Calculated properties

crystal & symmetry & case & functional & remark & work function [eV] \\
\hline
BiAgYb(11-20) & P63mc & film 9.6 angstroms in thickness & r2SCAN & - & 3.47 \\
neptunium trichloride(0001) & P63/m & film 10.5 angstroms in thickness & PBEsol & doubtful & 4.21 \\
TiWHf2C4(11-20) & R3m & film 6.3 angstroms in thickness & PBEsol & - & 3.67 \\
scandium monoxide(11-20) & R-3m & film 8.2 angstroms in thickness & HISS & doubtful & 2.49 \\